First-principles data

Bi2SeTe2 [R3m], sheet, 2 layers by PBE+D3(BJ) => cleavage energy Ecl 0.48 J/m²
BiSbTe₃ [P2/m, #10] by PBE+D3(BJ) => atomic volume 32.4 Å^3/atom
SnGeO₄ [Cmmm, #65], Sb(Ge) defect, 1 of 4 replaced by PET-OMat-S (machine-learned potential) => substitutional energy 1.02 eV
Pt2SiGe [Pmc21], (010) surface, 6.1 Å film by PBE => mean distance to the closest neighbouring atom 2.384 Å, film thickness t from the outermost nuclear positions 4.535 Å, min. internuclear distance 2.330 Å
Janus SnSSe by PBE+D3(BJ) => a 3.754 Å, c lattice constant 5.907 Å, calculated density 5.292 g/cm3, mean distance to the closest neighbouring atom 2.643 Å, avg. interlayer spacing 5.907 Å
trinickel silicide [P4/mmm, #123], V(Si)× defect, 32-atom simulation cell, +2% equibiaxial strain parallel to (001) by PBEsol (remark: doubtful) => DOS within ~0.4 eV of EF 0.773 states/eV per atom, spin polarisation near the Fermi level -2.74 %
MgCuAs [P4/nmm], (001) surface, 6.2 Å film by PET-MAD-S 1.6 (machine-learned potential) => surface energy 0.72 J/m²
NbWSe4 [P-6m2], neutral W vacancy, 24-atom cell by rVV10 => average outward relaxation of the first-neighbor shell around the defect 0.028 Å, greatest distance moved by any host atom 0.094 Å